We ran DFT (r2SCAN) on the recoil ejection of H from the surface of Si0.5Ge0.5(100)-(2×1), with one H on each dimer atom (kick 25° from the outward normal at a random open azimuth to the H atom, which has 1 H-Ge bond to the surface and is outermost, 1.22 nm² cell at 0 K) and found that its initial length of the H–Ge bond to the surface is 1.54 Å and its atoms-in-molecules (AIM) charge on the kicked H before the impulse is -0.28 e.